Computed values

A (0 1 0) slab of Pb3ZnSTe3 (space group Amm2) (11.8 Å thick layer) was studied in DFT (PBEsol), where its E_vac − E_CBM equals 3.75 eV.

Within PBE0@PBE, a (0 1 0) slab of Ca2ZrSnS6 (space group P21/c) (10.5 Å thick layer) is found to have an ionization potential of 7.05 eV.

Within rev-vdW-DF2, a (1 0 0) slab of ZrPd2Cu (space group Pmmn) (6.8 Å thick layer) is found to have an average DOS within approximately ±0.2 eV of the Fermi level of 0.351 states/eV per atom.

Within r2SCAN+SOC, Sc2GeTe4 (space group C2/m) is found to have a calculated largest gap near E_F of 0.380 eV and a calculated energy of the lowest unoccupied state relative to the highest occupied state of 0.380 eV.

Within rev-vdW-DF2, ZrIBr2 (space group Cmcm) is found to have an average DOS within approximately ±0.4 eV of the Fermi level of 0.645 states/eV per atom.

Within hybrid DFT (HSE06), a (11-20) slab of Sr2PdCuAs2 (space group P-6m2) (4.2 Å thick layer) is found to have a calculated bandgap energy of 0.00 eV.

A (0 0 1) slab of Au8ZnAl2 (space group P-1) (19.8 Å thick layer) was studied in DFT (r2SCAN) (remark: doubtful: the cells may differ in a second way, such as a distortion that only some of them made, so their differences needn't come from the stated change), where its vacuum work function equals 4.88 eV.

Within MS1, Ta2W2S7Se (space group Cm) (remark: doubtful: it includes the strain energy of another functional's geometry) is found to have a heat of formation of -0.84 eV per atom.

A (1 1 0) slab of LaScPd2 (space group P4/mmm) (9.5 Å thick layer) was studied in r2SCAN+SOC, where its vacuum work function equals 2.90 eV.

HfV2O6 (space group C2/m) was studied in DFT (r2SCAN), where its maximum atom-resolved spin moment equals 0.798 μ_B.

Within DFT (PBEsol), a (0 1 0) slab of Ba2SrIn2As4 (space group C2/m) (8.7 Å thick layer) is found to have an ionization potential of 3.14 eV.

The neutral V_As defect (site 2 of 4) in In4GaAs4Sb (space group Cm) (30 atoms/cell) was studied in DFT (r2SCAN), where its calculated energy of the lowest unoccupied state relative to the highest occupied state equals 0.000 eV.

Within DFT (r2SCAN), a (0 1 0) slab of MgZnS2 (space group Pmc21) (20.3 Å thick layer) is found to have an ionization potential of 6.29 eV.

Sc4IrNi2 (space group R-3m) was studied in DFT (PBEsol), where its average DOS within approximately ±0.4 eV of the Fermi level equals 0.622 states/eV per atom.

The Cu_Zn defect (site 3 of 4) in Hg3Zn5Te8 (space group Cm) (1 in every 10 substituted) was studied in TM (remark: doubtful: it includes the strain energy of another functional's geometry), where its substitutional energy equals 0.96 eV.

The neutral B_i defect in Sc4BiTe2Se (space group P2/m) (32 atoms/cell) was studied in DFT (PBEsol), where its average DOS within approximately ±0.4 eV of the Fermi level equals 0.553 states/eV per atom.

The Hf_Au defect in purple plague (AuAl2) (space group Fm-3m) (25% Hf substitution) was studied in DFT (r2SCAN) (remark: doubtful: the k-mesh, or the interpolation on it, may be too coarse), where its average DOS within approximately ±0.4 eV of the Fermi level equals 0.376 states/eV per atom.

As measured, undoped Cu2ZnGeS4 (orthorhombic, Pmn21) has a band gap of 2.1 eV. The Fe_Cu defect in wurtzite-stannite Cu2ZnGeS4 (space group Pmn21) (1 in every 8 substituted) was studied in hybrid DFT (HSE06), where its calculated largest gap near E_F equals 0.999 eV, its calculated energy of the lowest unoccupied state relative to the highest occupied state equals 0.999 eV, its total spin magnetic moment of the cell equals 3 μ_B and its maximum atom-resolved spin moment equals 2.781 μ_B.

Within DFT (PBEsol), a (1 0 0) slab of CdZnS2 (space group Pmn21) (5.9 Å thick layer) is found to have a surface formation energy of 0.43 J m⁻².

Within DFT (r2SCAN), Ta5Ti3Si8 (space group Cm) is found to have a volume per atom of 15.0 Å3/atom.

Within DFT (r2SCAN), a (11-20) slab of Hf2CSe MAX phase (8.5 Å thick layer) is found to have a calculated bandgap energy of 0.00 eV.

YZrP2 (space group R-3m) was studied in DFT (PBEsol), where its θ_D from the mean sound velocity equals 464.4 K.

The Fe_Ge defect (site 1 of 2) in GeS2 (space group Fdd2) (1 in every 12 substituted) was studied in DFT (PBEsol) (remark: doubtful: it relaxed to a cell whose proportions differ from the given one's by over 8%), where its total spin magnetic moment of the cell equals 4 μ_B and its maximum atom-resolved spin moment equals 2.733 μ_B.

Within DFT (PBEsol), Ta2NbO6 (space group P42/mnm) is found to have a heat of formation of -2.66 eV per atom.

Within hybrid DFT (HSE06), the neutral V_Au defect (site 2 of 5) in Au12AgZn3 (space group P4/mmm) (32-atom supercell, elemental reference states) (remark: doubtful: it includes the strain energy of another functional's geometry) is found to have an energy of formation of 0.53 eV.

The (001) surface of Np2Se5 (space group P42/nmc) (15.5 Å film) was studied in rVV10, where its average DOS within approximately ±0.2 eV of the Fermi level equals 1.044 states/eV per atom and its near-E_F spin polarization equals 87.81 %.

In experiments on CaF2 (Fm-3m), the band gap is 12.2 eV. Within hybrid DFT (HSE06), CaF2 (space group Fm-3m) is found to have a calculated bandgap energy of 9.35 eV.

Within r2SCAN+SOC, a (0 1 0) slab of Y6C2NTe3 (space group C2/m) (11.3 Å thick layer) is found to have an average DOS within approximately ±0.2 eV of the Fermi level of 0.402 states/eV per atom.

Within MACE-MPA-0 (machine-learned potential), Zn substituting for In (10-fold site) in BaIr2In9 (space group P6/mmm) (1 in 18) is found to have a substitutional energy of 0.28 eV.

Within DFT (r2SCAN), SrPd2SnP (space group Fmm2) is found to have an average DOS within approximately ±0.4 eV of the Fermi level of 0.429 states/eV per atom.

A neutral Ge vacancy (site 1 of 4) in GeSiC (space group P1) (48-atom cell, from the pure elements) was studied in hybrid DFT (HSE06) (remark: doubtful: it includes the strain energy of another functional's geometry), where its energy of formation equals -0.64 eV.

Within DFT-LDA, Fe6MnCo2 (space group R-3) (remark: doubtful: it includes the strain energy of another functional's geometry) is found to have an alloy formation enthalpy from the P-3m1 parent compounds Fe2Co and Fe2Mn of 12.05 meV per atom.